Calculated properties

orthorhombic Ca$_7$SiN$_6$ (space group Pbcn, orthorhombic), neutral N-site vacancy, nitrogen chemical potential at its upper limit
functional: r²SCAN
formation energy: 3.87 eV

scheelite-type BaWO$_4$, neutral O-site vacancy, oxygen chemical potential at its upper limit
functional: r²SCAN
formation energy: 5.51 eV

trigonal Sr$_2$Bi$_2$Te$_5$ (space group P$\bar{3}$m1, trigonal), neutral Te-site vacancy, tellurium chemical potential at its upper limit
functional: r2SCAN+rVV10
formation energy: 2.21 eV

orthorhombic TiVIr$_2$ (space group Cmcm, orthorhombic), neutral vanadium-site vacancy, vanadium chemical potential at its upper limit
functional: r²SCAN
formation energy: 2.72 eV

orthorhombic Ca$_2$RuO$_4$ (space group Pbca, orthorhombic), neutral O-site vacancy, oxygen chemical potential at its upper limit
functional: r²SCAN
formation energy: 4.02 eV

orthorhombic La$_3$GaSe$_2$ (space group Immm, orthorhombic), neutral Ga-site vacancy, gallium chemical potential at its upper limit
functional: r2SCAN+rVV10
formation energy: 1.83 eV

δ-GaSe (space group P6$_3$mc, hexagonal), neutral Se-site vacancy, selenium chemical potential at its upper limit
functional: r2SCAN+D4
formation energy: 3.18 eV

orthorhombic ordered Hg$_{0.25}$Zn$_{0.75}$O (space group Pmn2$_1$, orthorhombic), neutral O-site vacancy, oxygen chemical potential at its upper limit
functional: r²SCAN
formation energy: 2.36 eV